Computed values

ScPtSn, (10-10)-oriented slab, approx. thickness 8 Å, Pd instead of the outermost Pt / PBEsol / N(E) within ~0.2 eV of EF: 0.864 states/eV per atom
PdTe5 (P2/m), (100) surface, 15.3 Å film / PBEsol / N(E) within ~0.2 eV of EF: 0.583 states/eV per atom
monoclinic Sn5HgSe6 (0 1 0) (C2/m, no. 12), 6.3 Å thick film / optPBE-vdW / N(E) within ~0.2 eV of EF: 0.303 states/eV per atom
BaSr8Ca4 (I4/m), (100) surface, 14.8 Å film / HSE03 / N(E) within ~0.2 eV of EF: 1.216 states/eV per atom
NbCo3, (0001)-oriented slab, approx. thickness 14 Å, Rh instead of the outermost Co / HSE06 / N(E) within ~0.2 eV of EF: 0.533 states/eV per atom
orthorhombic Nb3WMo8 (0 0 1) (Immm, no. 71), 4.7 Å thick film / PBEsol / N(E) within ~0.2 eV of EF: 1.956 states/eV per atom
orthorhombic IrCo4Al5 (1 0 0) (Cmmm, no. 65), 8.1 Å thick film / r²SCAN+rVV10 / N(E) within ~0.2 eV of EF: 0.577 states/eV per atom
tetragonal RhPt2Al3 (P4/mmm, no. 123) / optB86b-vdW / N(E) within ~0.2 eV of EF: 0.393 states/eV per atom
BaSrGe2 (Pmc21) / PBEsol / N(E) within ~0.2 eV of EF: 0.334 states/eV per atom / Hill shear modulus: 26.39 GPa / E_VRH: 64.65 GPa / polycrystalline Poisson's ratio ν (Hill average): 0.225 / vL (polycrystal): 3.784 km/s / polycrystalline transverse sound velocity: 2.255 km/s
TiPt, (110)-oriented slab, approx. thickness 8 Å, Au instead of the outermost Pt / HISS / N(E) within ~0.2 eV of EF: 0.415 states/eV per atom
cubic ZrNbRu2 (1 1 0) (Fm-3m, no. 225), 9.0 Å thick film / TASK (remark: doubtful) / N(E) within ~0.2 eV of EF: 0.473 states/eV per atom
orthorhombic AgCuNiSn (0 1 0) (Ama2, no. 40), 13.4 Å thick film / HSEsol / N(E) within ~0.2 eV of EF: 0.339 states/eV per atom
orthorhombic Mg4La2NiAu (Amm2, no. 38) / r2SCAN / N(E) within ~0.2 eV of EF: 0.516 states/eV per atom
trigonal Pt3Cu2 (10-10) (P-3m1, no. 164), 7.0 Å thick film / HISS / N(E) within ~0.2 eV of EF: 0.458 states/eV per atom
orthorhombic SrMgPtGa2 (1 0 0) (Imm2, no. 44), 8.7 Å thick film / rev-vdW-DF2 / N(E) within ~0.2 eV of EF: 0.667 states/eV per atom
orthorhombic ZrRh8Sb2 (0 0 1) (Immm, no. 71), 12.1 Å thick film / HSE06 / N(E) within ~0.2 eV of EF: 0.676 states/eV per atom
tetragonal W3Cr2 (1 1 0) (P4/mmm, no. 123), 4.3 Å thick film / r2SCAN / N(E) within ~0.2 eV of EF: 1.048 states/eV per atom
La4In2O (I4/mmm), (100) surface, 12.2 Å film / r2SCAN / N(E) within ~0.2 eV of EF: 0.846 states/eV per atom
CdSn2As2 (R-3m), (11-20) surface, 4.0 Å film / PBEsol / N(E) within ~0.2 eV of EF: 0.448 states/eV per atom
FePt5Zn4 (P4/mmm), (110) surface, 6.0 Å film / PBEsol (remark: doubtful) / N(E) within ~0.2 eV of EF: 0.434 states/eV per atom / spin polarization P close to the Fermi level: -44.26 %
cubic YAuAgIn (1 1 0) (F-43m, no. 216), 9.7 Å thick film / r2SCAN / N(E) within ~0.2 eV of EF: 0.508 states/eV per atom
α-hafnium diantimonide (0 1 0), 3.7 Å thick film / rev-vdW-DF2 (remark: doubtful) / N(E) within ~0.2 eV of EF: 1.001 states/eV per atom
tetragonal TaMo8 (I4/mmm, no. 139) / r2SCAN / N(E) within ~0.2 eV of EF: 0.519 states/eV per atom
monoclinic Ti2W (0 1 0) (P21/m, no. 11), 4.5 Å thick film / r²SCAN+SOC / N(E) within ~0.2 eV of EF: 1.456 states/eV per atom